Simulation summary

The V_La (q = 0) defect in barium lanthanum aluminum germanide BaLaAl2Ge2 (P-3m1, #164) (supercell of 54 atoms) was studied in DFT (r2SCAN), where its electronic DOS in a window of about ±0.4 eV centered on the Fermi energy equals 0.433 states/eV per atom.
The Au_i (q = 0) defect in rock-salt InAs (Fm-3m, #225) (supercell of 32 atoms) was studied in HSE12s, where its electronic DOS in a window of about ±0.4 eV centered on the Fermi energy equals 0.395 states/eV per atom.